With r²SCAN+SOC, we obtain for Sn substituting for In (site 2 of 3) in Ni6AuIn4Bi (space group P-6m2) (1 in 12) a density of electronic states g(E) within roughly 0.4 eV on either side of the Fermi level of 0.517 states/eV per atom.
With PBEsol, we obtain for Hf substituting for Nb in NbAu2 (space group P6/mmm) (1 in 9) a density of electronic states g(E) within roughly 0.4 eV on either side of the Fermi level of 0.344 states/eV per atom.
Calculations on Cu substituting for W (12-fold site) in W (space group Pm-3n) (1 in 32) with PBEsol yield a density of electronic states g(E) within roughly 0.4 eV on either side of the Fermi level of 0.472 states/eV per atom.
Calculations on Mn2Al5 (space group #166) with r2SCAN yield a density of electronic states g(E) within roughly 0.4 eV on either side of the Fermi level of 0.391 states/eV per atom.
Calculations on Y2GaSi2 (space group #127) with LDA yield a density of electronic states g(E) within roughly 0.4 eV on either side of the Fermi level of 0.376 states/eV per atom.
With r²SCAN+D3(BJ)-ATM, we obtain for AuAg14Zn (space group #38) a density of electronic states g(E) within roughly 0.4 eV on either side of the Fermi level of 0.240 states/eV per atom.
Calculations on the point defect Si(In) in La3InO (space group #166) (1-in-7 replacement) with HSE06 yield a density of electronic states g(E) within roughly 0.4 eV on either side of the Fermi level of 0.560 states/eV per atom.
Calculations on the point defect Nb(Co) in PdCoO2 delafossite (x_Nb = 25%) with HSE06 (remark: doubtful: the average over energy may be far from the value at the Fermi level itself, and can even change the other way) yield a density of electronic states g(E) within roughly 0.4 eV on either side of the Fermi level of 0.121 states/eV per atom.